We ran r2SCAN on Ti$_6$Ir$_2$In (C2/m) and found that its states at Fermi level with spin-orbit coupling is 0.70 per eV per atom.
When TiNiP (P-62m) is calculated with r2SCAN, the volume is 12.4 Å³ per atom.
When NaCaAlSi$_2$O$_7$ (P2$_1$) is calculated with r2SCAN, the nearest neighbours (Si–O) is 1.59 Å, the nearest neighbours (Al–O) is 1.74 Å, the nearest neighbours (Ca–O) is 2.37 Å and the nearest neighbours (Na–O) is 2.41 Å.
We ran r2SCAN on Y$_2$W$_2$C$_3$ (C2/m) and found that its width of hyperbolic range is 0.00 eV and its mean interband ε2 from 800 to 2500 nm is 33.
We ran r2SCAN+U on Cs2Co(SO4)2·6H2O (P21/c) and found that its electrons per atom (filled shells, S 3p) is 1.2, its band centre from the valence band top (filled shells, S 3p) is -6.20 eV, its electrons per atom (filled shells, O 2p) is 5.0 and its band centre from the valence band top (filled shells, O 2p) is -3.63 eV.
When Sc2Pd5Cu (Pbam) is calculated with r2SCAN, the interband ε2 (3 eV) is 15 and the interband ε2 (5 eV) is 7.7.
When NbSbF10 (P-1) is calculated with r2SCAN+rVV10, the electrons per atom (filled shells, F 2p) is 5.5 and the band centre from the valence band top (filled shells, F 2p) is -1.67 eV.
We ran r2SCAN+rVV10 on K4Y3NpS8 (R-3m) and found that its mean Bader charge (K) is 0.80 e, its mean Bader charge (Y) is 2.03 e, its mean Bader charge (Np) is 1.89 e and its mean Bader charge (S) is -1.40 e.
When PtAu$_{14}$In (Amm2) is calculated with r2SCAN, the states at Fermi level with spin-orbit coupling is 0.30 per eV per atom.
We ran r2SCAN on Y$_6$Zn$_2$S$_3$ (C2/m) and found that its mean Bader charge (Y) is 1.51 e, its mean Bader charge (Zn) is -1.96 e and its mean Bader charge (S) is -1.72 e.
When PdPtAgSn (F-43m) is calculated with r2SCAN, the nearest neighbours (Pd–Ag) is 2.80 Å, the nearest neighbours (Pd–Sn) is 2.80 Å and the nearest neighbours (Pt–Ag) is 2.80 Å.
When KSr$_2$LaTe$_4$ (P2/m) is calculated with r2SCAN+rVV10, the hole mass (along b) is 0.69 m_e, the hole mass (at 8° from [101]) is 0.74 m_e and the hole mass (at 7° from [10−1]) is 1.2 m_e.